CoPd2Pt2Ni4 in Imm2 by PET-OMat-S (machine-learned potential) => formation energy -0.01 eV per atom
NbSe$_2$Cl$_2$ in P-1, triclinic, 2D sheet, number of layers: 2 by SevenNet-l3i5+D3(BJ) (machine-learned potential) => cleavage energy E$_{cl}$ 0.30 J/m2
TiTaMo$_6$ in P4/mmm, tetragonal by PET-MAD-S 1.6 (machine-learned potential) => V/N 15.9 Å³ per atom
HgZnSSe in Cm, monoclinic by N12 => harmonic mean of the directional hole effective masses 0.150 m_0
TiRuFeGe in F-43m, cubic by PBEsol+DMFT => largest long-lived d-shell local moment in the paramagnetic state 0.027 μ_B, instantaneous d-shell moment (maximum over sites) 1.653 μ_B
HfNbN$_2$ in Pbcm, orthorhombic, (100) facet, 12.2 Å slab by HISS+SOC => E$_{vac}$ − E$_F$ 4.12 eV
TaMo$_2$ in P-3m1, trigonal, W dopant on a Mo site (next to 2 Mo and 6 Ta), 1 of 24 replaced by HSE06 => ΔE$_{sub}$ 0.17 eV
Ag$_2$HfCl$_6$, neutral Cl vacancy defect in a sheet, 36-atom simulation cell by PBEsol => IP 5.05 eV
In2Al2AsSb3 in Cm, neutral As-on-In antisite (site 1 of 4), 48-atom cell, from the pure elements by HSE06 (remark: doubtful: it includes the strain energy of another functional's geometry) => formation enthalpy 1.47 eV
Sc2RuGeSi in C2/m, (010) surface, 4.0 Å film by r2SCAN => avg. NN distance r$_{NN}$ 2.482 Å, height difference between the highest and lowest nuclei in the film 2.657 Å, minimum nearest-neighbour distance 2.325 Å
manganese disilicide in I4/mmm, tetragonal, (001) facet, 3.7 Å slab by PBEsol => density of states within about 0.2 eV of the Fermi energy 0.751 states/eV per atom, spin polarization around the Fermi energy -13.90 %, maximum atom-resolved spin moment 2.499 μ_B, MCA energy (positive for easy-axis anisotropy) 0.137 meV/atom, MAE per unit area of the film (positive for easy axis) 0.699 mJ/m², orbital magnetic moment of the most magnetic element 0.015 μ_B
ZnInF$_5$ in C2/c, monoclinic, neutral In on the Zn site, relative to the pure elements, supercell of 28 atoms by PBEsol => formation enthalpy 0.89 eV